Simulation summary

When EuMgGa3 (I-4m2) is calculated with r2SCAN, the states at the Fermi level is 0.32 per eV per atom.

We ran r2SCAN on Y2Ni2Zn15 (No. 166) and found that its states at the Fermi level is 0.45 per eV per atom.

We ran r2SCAN on Y4CAsSe2 (No. 10) and found that its states at the Fermi level is 0.24 per eV per atom.

When BaPdZn2 (No. 166) is calculated with r2SCAN, the states at the Fermi level is 0.53 per eV per atom.

We ran r2SCAN on Ba3Ca4Ag4 (No. 71) and found that its states at the Fermi level is 0.82 per eV per atom.

When CuIr2O6 (No. 136) is calculated with r2SCAN+U, the states at the Fermi level is 0.36 per eV per atom.

We ran r2SCAN on U3ZrC4 (P2/c) and found that its states at the Fermi level is 0.70 per eV per atom.

We ran r2SCAN on Ti4VCo3 (No. 47) and found that its states at the Fermi level is 0.67 per eV per atom.

We ran r2SCAN on C14 ScRu2 and found that its states at the Fermi level is 1.01 per eV per atom.

When MoFe2Rh5 (I4/mmm) is calculated with r2SCAN, the states at the Fermi level is 0.65 per eV per atom.

We ran r2SCAN on CeFe2Al8 (No. 55) and found that its states at the Fermi level is 0.31 per eV per atom.

We ran r2SCAN on AgAl2 (P4/nmm) and found that its states at the Fermi level is 0.28 per eV per atom.

We ran r2SCAN on Zr3Pd3ZnIn2 (No. 38) and found that its states at the Fermi level is 0.36 per eV per atom.

We ran r2SCAN on Hf5Rh2In4 (No. 55) and found that its states at the Fermi level is 0.24 per eV per atom.

When La4Ni3Ru (No. 25) is calculated with r2SCAN, the states at the Fermi level is 0.72 per eV per atom.

We ran r2SCAN on Sc3CrAl3Ge2 (No. 189) and found that its states at the Fermi level is 0.28 per eV per atom.

When V5Mo7 (No. 12) is calculated with r2SCAN, the states at the Fermi level is 0.57 per eV per atom.

When La2Pt3Ge (No. 25) is calculated with r2SCAN, the states at the Fermi level is 0.49 per eV per atom.

When Ti3W (Cmcm) is calculated with r2SCAN, the states at the Fermi level is 1.41 per eV per atom.

When LaPt3Ga5 (No. 62) is calculated with r2SCAN, the states at the Fermi level is 0.34 per eV per atom.

When Y2Ir4Ga3Ge (P-4m2) is calculated with r2SCAN, the states at the Fermi level is 0.47 per eV per atom.

When Hf2Co2Sn (No. 65) is calculated with r2SCAN, the states at the Fermi level is 0.58 per eV per atom.

When CaRuRhC2 (I-4m2) is calculated with r2SCAN, the states at the Fermi level is 0.34 per eV per atom.

When TaCoNi6 (No. 123) is calculated with r2SCAN, the states at the Fermi level is 0.74 per eV per atom.